CuK$_2$O$_6$Xe (C2/m) | r²SCAN | ρ: 3.23 g/cc | energy above the convex hull of competing phases: 395 meV per atom | cohesive energy of the solid: 2.63 eV/atom